Calculated properties

## Sr₂RhPuO₆ (P2₁/c)
r2SCAN results
net spin moment: 0.30 Bohr magnetons per atom

## FeCoRhIr (Pmmm)
r2SCAN results
net spin moment: 0.00 Bohr magnetons per atom

## Mg₃ZrNi₄ (P4/mmm)
r2SCAN results
net spin moment: 0.00 Bohr magnetons per atom

## Mn₂TaSi (Fm3̄m)
r2SCAN results
net spin moment: 0.25 Bohr magnetons per atom

## CrTa2Te6 (P-1)
r2SCAN+rVV10 results
net spin moment: 0.06 Bohr magnetons per atom

## Ta₃Mn₈Al (P3m1)
r2SCAN results
net spin moment: 0.00 Bohr magnetons per atom

## CsTlFe₂I₈ (P3̄)
r2SCAN+U+rVV10 results
net spin moment: 0.00 Bohr magnetons per atom

## ZnV₂O(PO₄)₂ (Pnma)
r2SCAN+U results
net spin moment: 0.29 Bohr magnetons per atom

## CoZn₅ (Cm)
r2SCAN results
net spin moment: 0.00 Bohr magnetons per atom

## Eu₂SI (R3̄m)
r2SCAN+rVV10 results
net spin moment: 0.00 Bohr magnetons per atom

## Rb₂PdBr₅ (P4/mmm)
r2SCAN+rVV10 results
net spin moment: 0.00 Bohr magnetons per atom

## Rb₄CuSi₂O₇ (P1̄)
r2SCAN+U results
net spin moment: 0.00 Bohr magnetons per atom

## TiVZn₂ (P4/mmm)
r2SCAN results
net spin moment: 0.00 Bohr magnetons per atom

## Ce₅Sb₃ (P6₃/mcm)
r2SCAN+rVV10 results
net spin moment: 0.52 Bohr magnetons per atom

## Ti₂MnGa (P4/mmm)
r2SCAN results
net spin moment: 0.00 Bohr magnetons per atom

## LiSrNiF₆ (P3̄1c)
r2SCAN+U results
net spin moment: 0.00 Bohr magnetons per atom

## NbMn₂ (Fd3̄m)
r2SCAN results
net spin moment: 0.00 Bohr magnetons per atom

## CoVTe2 (Cmce)
r2SCAN+rVV10 results
net spin moment: 0.00 Bohr magnetons per atom

## TaWO6 (Fm-3m)
r2SCAN results
net spin moment: 0.12 Bohr magnetons per atom

## Fe₃AuN (Pm3̄m)
r2SCAN results
net spin moment: 1.63 Bohr magnetons per atom

## Ti2Fe2RuIrGa2 (P-4m2)
r2SCAN results
net spin moment: 0.07 Bohr magnetons per atom

## MoMnNi₂P₄ (Pmm2)
r2SCAN results
net spin moment: 0.00 Bohr magnetons per atom

## NH4NiMoSe4 (P1)
r2SCAN+rVV10 results
net spin moment: 0.00 Bohr magnetons per atom

## Y₆Co₂Ge (Immm)
r2SCAN results
net spin moment: 0.00 Bohr magnetons per atom